DFT results

r²SCAN+D3(BJ) gives the (110) face of rock-salt MgSe (9.7 Å slab) an electron affinity of 3.59 eV.

revPBE+D3(BJ) predicts that the (11-20) face of wurtzite CdTe [P63mc, No. 186] (9.3 Å slab) has an electron affinity of 3.26 eV. Experiment gives CdTe (F-43m) an electron affinity of 4.28 eV (p-type).

r2SCAN meta-GGA predicts that the (100) surface of Cd2ZnSSe2 [I-4m2] (8.4 Å film) has an electron affinity of 4.05 eV.

DFT (PBE) predicts that a nanosheet of ordered Sn0.5Ge0.5S2 has an electron affinity of 5.47 eV.

DFT-LDA gives the (11-20) surface of ScAlN2 [P3m1] (8.3 Å film) an electron affinity of 2.41 eV.

PBE+U gives a slab model of the (100) surface of ordered Zr0.5Ti0.5O2 (≈8-Å-thick layer) an electron affinity of 3.47 eV.

HSE06 hybrid DFT predicts that the (010) surface of brookite TiO2 [Pbca] (9.3 Å film) has an electron affinity of 4.85 eV. Experiment gives TiO2 (rutile, P42/mnm) an electron affinity of 3.9 eV (approximate).

DFT (PBEsol) predicts that the (11-20) face of A-La2O3 (5.9 Å slab) has an electron affinity of 1.30 eV. Experimentally, La2O3 (P-3m1) has an electron affinity of 1.9 eV.

rev-vdW-DF2 predicts that the (010) surface of TaNbAsP [Imm2] (3.4 Å film) has an electron affinity of 4.96 eV.

DFT (PBEsol) gives the (100) surface of Ga3As2Sb [I-4m2] (4.1 Å film) an electron affinity of 3.92 eV.

DFT (PBE) gives the (001) face of tetragonal LaNbO4 (8.8 Å slab) an electron affinity of 3.01 eV.

HSE06 hybrid DFT predicts that a slab model of the (010) surface of YScInN3 (roughly 7 angstroms thick, using the ordered phase's crystallographic axes, outermost yttrium atoms replaced by aluminum) has an electron affinity of 3.52 eV.

DFT (PBE) gives the (11-20) face of SrSnSe2 [R-3m, No. 166] (8.8 Å slab) an electron affinity of 2.52 eV.

DFT (PBEsol) gives the (11-20) face of ordered HgSe0.5Te0.5 [R3m, No. 160] (6.7 Å slab) an electron affinity of 4.41 eV.

DFT (PBE) predicts that a nanosheet of ordered MoSe1.5S0.5 (remark: doubtful) has an electron affinity of 3.62 eV.

DFT (PBE) predicts that the (11-20) face of ordered In0.6Ga0.4As0.2Sb0.8 [R3m, No. 160] (9.0 Å slab) has an electron affinity of 3.89 eV.